First-principles data

Q: What does LAK on r2SCAN geometries give for a Ga atom (with a share of the trapped electrons; neighbours O at 1.93, 1.99, 2.00 and 2.01 Å; nearest metal Ga at 2.54 Å; 2.54 Å from the defect) at interstitial H (charge -1; as a hydroxyl; nearest metals Ga at 2.4 Å, Ga at 2.5 Å, Ga at 2.7 Å, Ga at 2.7 Å and Ga at 2.8 Å) in amorphous Ga2O3 (remark: such values missed their lab check; a learned potential made the glass; metals trap two of the electrons)?
A: The ⁷¹Ga quadrupole coupling C_Q (eQV_zz/h) is 22.5 MHz and the quadrupolar asymmetry parameter ηQ is 0.75.